Simulation summary

| Crystal | Space group | Case | Functional | Remark | Result |
|---|---|---|---|---|---|
| initially bare MgO(100), after adsorbing 11.4 HCl per nm² | - | 1.41 nm² cell | r2SCAN+rVV10 | a rebuilt layer, which a real surface needn't reach | valence band maximum of the slab's upper half relative to vacuum -8.47 eV; lowest unoccupied state in the upper half of the slab, referenced to the vacuum level -2.98 eV |
| MoOF* → MoO* + F* on Mo(111) | - | - | r2SCAN+rVV10//rev-vdW-DF2 | the same calculation in rev-vdW-DF2 missed its lab check | intrinsic activation energy of the surface step, from the adsorbed reactant 0.53 eV |
| amorphous 2:1:2 indium-gallium-zinc oxide | - | Zn atom (bonded to 4 O; 3.56 Å from the defect) at interstitial H (charge +1; as a hydroxyl; nearest metals Ga at 2.3 Å, Zn at 2.4 Å, Ga at 2.5 Å, Ga at 2.9 Å and In at 3.3 Å) | DFT-r2SCAN | not checked against measurements; a learned potential made the glass; includes a lasting rearrangement of the glass; without the cell's charged background, about 0.2 eV higher per unit of positive charge; with the core hole its sign may differ | initial-state ΔBE(Zn 1s) vs. the Zn mean in the defect-free film 0.25 eV; initial-state contribution to the Zn 1s binding energy shift, referenced to the same atom with no defect present -0.01 eV |
| SiC | #186 | 4H polytype, in uniaxial strain normal to (10-10), lateral lattice held | DFT-r2SCAN | on a k-mesh that may miss the band edges | computed energy gap Eg at tensile strain ε = 0% 2.61 eV; computed energy gap Eg at tensile strain ε = 1.2% 2.56 eV; computed energy gap Eg at tensile strain ε = 3% 2.44 eV; computed energy gap Eg at tensile strain ε = 6% 2.11 eV; computed energy gap Eg at tensile strain ε = 9% 1.81 eV; computed energy gap Eg at tensile strain ε = 12% 1.55 eV |